DFT results

TASK run on Ga dangling bond with three N back-bonds plus an added O atom near the interface between Al₂O₃ and Al₀.₂₅Ga₀.₇₅N(0001), in the Al₀.₂₅Ga₀.₇₅N, 0.8 Å away from interface 1 with Al₂O₃, gallium face (0001) (remark: one site in one model; a lower structure may be missing; the passivant also bonds to other atoms; the same calculation in HSE06 missed its lab check) finished: +1/0 trap level above the Al₀.₂₅Ga₀.₇₅N valence band edge = 0.09 eV, 0/-1 trap level above the Al₀.₂₅Ga₀.₇₅N valence band edge = 0.49 eV
r2SCAN run on silicon dangling bond back-bonded to three N atoms with an F atom added, near the interface of Si₃N₄ on the polar faces of Al₀.₂₅Ga₀.₇₅N, 1.0 Å into amorphous Si₃N₄ from interface 2 (N face, (0001̄), of Al₀.₂₅Ga₀.₇₅N) (remark: one site in one model; one charge is only metastable; the glass itself may hold the carrier; a lower structure may be missing; the carrier is trapped on other atoms nearby; the same calculation in HSE06 missed its lab check) finished: +1/0 trap level above the Al₀.₂₅Ga₀.₇₅N valence band edge = 0.42 eV
HSE06 run on interfacial N dangling bond backed by three Ga, with F added, in SiO₂ on the polar faces of Al₀.₂₅Ga₀.₇₅N, in the Al₀.₂₅Ga₀.₇₅N, 1.1 Å away from interface 2 with SiO₂, nitrogen face (0001̄) (remark: one site in one model; a lower structure may be missing; the passivant doesn't stay bonded at the defect; the defect moves or rebonds away from this site; this method missed its lab check) finished: 0/-1 trap level above the Al₀.₂₅Ga₀.₇₅N valence band edge = 2.45 eV, -1/-2 trap level above the Al₀.₂₅Ga₀.₇₅N valence band edge = 2.52 eV